[DFT (LDA)] w-GaN:In with In at 8.33% of cation sites, (0001) epitaxial film, -1% biaxial strain, alloy modeled by one Ga44In4N48 SQS (remark: the same calculation in r2SCAN+rVV10 missed its lab check): optical permittivity perpendicular to c = 5.75, optical permittivity along c = 6.02
[r²SCAN+rVV10] wurtzite GaN co-doped with Mg (8.33% of cation sites) and Si (8.33% of cation sites), (0001) epitaxial film, 0% biaxial strain, alloy modeled by one Ga40Mg4Si4N48 SQS (remark: this method missed its lab check): optical permittivity perpendicular to c = 5.21, optical permittivity along c = 5.37
[DFT-r2SCAN] w-AlN:Y with Y at 41.7% of cation sites, fully relaxed Al28Y20N48 supercell, one special quasi-random structure (remark: the same calculation in r2SCAN+rVV10 missed its lab check): optical permittivity perpendicular to c = 5.33, optical permittivity along c = 5.40
[DFT-r2SCAN] wurtzite AlN co-doped with Be (25% of cation sites) and Si (25% of cation sites), fully relaxed Al24Be12Si12N48 supercell, one special quasi-random structure (remark: the same calculation in r2SCAN+rVV10 missed its lab check): optical permittivity perpendicular to c = 4.30, optical permittivity along c = 4.46
[r²SCAN+rVV10] wurtzite AlN co-doped with Mg (8.33% of cation sites) and Ti (8.33% of cation sites), (0001) epitaxial film, -2% biaxial strain, alloy modeled by one Al40Mg4Ti4N48 SQS (remark: this method missed its lab check): optical permittivity perpendicular to c = 4.54, optical permittivity along c = 4.89
[DFT (LDA)] w-Al0.67Sc0.33N:Ga with Ga at 8.33% of cation sites, (0001) epitaxial film, +3% biaxial strain, alloy modeled by one Al28Sc16Ga4N48 SQS (remark: the same calculation in r2SCAN+rVV10 missed its lab check): optical permittivity perpendicular to c = 5.56, optical permittivity along c = 5.98
[DFT-r2SCAN] AlN (wurtzite), (0001) film, biaxial in-plane strain of 0% (remark: the same calculation in r2SCAN+rVV10 missed its lab check): optical permittivity perpendicular to c = 4.17, optical permittivity along c = 4.37
[r²SCAN+rVV10] w-GaN:Gd with Gd at 8.33% of cation sites, (0001) epitaxial film, +2% biaxial strain, alloy modeled by one Ga44Gd4N48 SQS (remark: this method missed its lab check): optical permittivity perpendicular to c = 5.82, optical permittivity along c = 5.83
[r²SCAN+rVV10] w-AlN:Sc with Sc at 8.33% of cation sites, (0001) epitaxial film, -3% biaxial strain, alloy modeled by one Al44Sc4N48 SQS (remark: this method missed its lab check): optical permittivity perpendicular to c = 4.35, optical permittivity along c = 4.59
[DFT-PBEsol] wurtzite-type GaN with scandium on 41.7% of the cation sites, filling adjoining basal planes sequentially, supercell of Ga28Sc20N48, σij = 0 for all components (remark: the same calculation in r2SCAN+rVV10 missed its lab check): optical permittivity perpendicular to c = 6.43, optical permittivity along c = 6.45
[DFT (LDA)] wurtzite AlN:Si with 6.25% cation-site substitution and 2.08% of cation sites vacant for charge compensation, fully relaxed Al44Si3N48 supercell, one special quasi-random structure (remark: the same calculation in r2SCAN+rVV10 missed its lab check): optical permittivity perpendicular to c = 4.47, optical permittivity along c = 4.68
[DFT-HSE06] wurtzite Zn0.67Mg0.33O with S on 2.08% of the anion sites, stress-free, one quasi-random Zn32Mg16O47S cell (remark: the same calculation in r2SCAN+rVV10 missed its lab check): optical permittivity perpendicular to c = 3.38, optical permittivity along c = 3.44
[DFT (LDA)] wurtzite ZnO co-doped with Li (8.33% of cation sites) and Sc (8.33% of cation sites), fully relaxed Zn40Li4Sc4O48 supercell, one special quasi-random structure (remark: the same calculation in r2SCAN+rVV10 missed its lab check): optical permittivity perpendicular to c = 4.55, optical permittivity along c = 4.62
[DFT-HSE06] wurtzite AlN co-doped with Li (4.17% of cation sites) and Ta (4.17% of cation sites), fully relaxed Al44Li2Ta2N48 supercell, one special quasi-random structure (remark: the same calculation in r2SCAN+rVV10 missed its lab check): optical permittivity perpendicular to c = 4.29, optical permittivity along c = 4.52
[DFT-PBEsol] wurtzite GaN with Sc on 33.3% of the cation sites, (0001) film at -1% biaxial strain, one quasi-random Ga32Sc16N48 cell (remark: the same calculation in r2SCAN+rVV10 missed its lab check): optical permittivity perpendicular to c = 6.19, optical permittivity along c = 6.42
[DFT-PBEsol] wurtzite AlN with Sc on 41.7% of the cation sites, (0001) film at -1% biaxial strain, one quasi-random Al28Sc20N48 cell (remark: the same calculation in r2SCAN+rVV10 missed its lab check): optical permittivity perpendicular to c = 5.57, optical permittivity along c = 5.90
[DFT-r2SCAN] wurtzite AlN co-doped with Ca (8.33% of cation sites) and Zr (8.33% of cation sites), (0001) epitaxial film, +2% biaxial strain, alloy modeled by one Al40Ca4Zr4N48 SQS (remark: the same calculation in r2SCAN+rVV10 missed its lab check): optical permittivity perpendicular to c = 4.70, optical permittivity along c = 4.91
[DFT (LDA)] wurtzite GaN co-doped with Ca (25% of cation sites) and Ti (25% of cation sites), fully relaxed Ga24Ca12Ti12N48 supercell, one special quasi-random structure (remark: the same calculation in r2SCAN+rVV10 missed its lab check): optical permittivity perpendicular to c = 6.64, optical permittivity along c = 6.72
[DFT-PBEsol] w-GaN:Lu with Lu at 16.7% of cation sites, (0001) epitaxial film, +3% biaxial strain, alloy modeled by one Ga40Lu8N48 SQS (remark: the same calculation in r2SCAN+rVV10 missed its lab check): optical permittivity perpendicular to c = 6.38, optical permittivity along c = 6.47
[DFT-r2SCAN] w-AlN:Nd with Nd at 8.33% of cation sites, fully relaxed Al44Nd4N48 supercell, one special quasi-random structure (remark: the same calculation in r2SCAN+rVV10 missed its lab check): optical permittivity perpendicular to c = 4.60, optical permittivity along c = 4.74
[DFT-r2SCAN] wurtzite Al0.75Sc0.25N co-doped with Zn (2.08% of cation sites) and Si (2.08% of cation sites), fully relaxed Al34Sc12SiZnN48 supercell, one special quasi-random structure (remark: the same calculation in r2SCAN+rVV10 missed its lab check): optical permittivity perpendicular to c = 4.81, optical permittivity along c = 5.02
[DFT-PBEsol] wurtzite AlN co-doped with Li (4.17% of cation sites) and P (4.17% of cation sites), fully relaxed Al44Li2P2N48 supercell, one special quasi-random structure (remark: the same calculation in r2SCAN+rVV10 missed its lab check): optical permittivity perpendicular to c = 4.58, optical permittivity along c = 4.81
[DFT-PBEsol] w-GaN:Gd with Gd at 41.7% of cation sites, fully relaxed Ga28Gd20N48 supercell, one special quasi-random structure (remark: the same calculation in r2SCAN+rVV10 missed its lab check): optical permittivity perpendicular to c = 7.01, optical permittivity along c = 7.04
[DFT-r2SCAN] w-AlN:B with B at 6.25% of cation sites, fully relaxed Al45B3N48 supercell, one special quasi-random structure (remark: the same calculation in r2SCAN+rVV10 missed its lab check): optical permittivity perpendicular to c = 4.24, optical permittivity along c = 4.42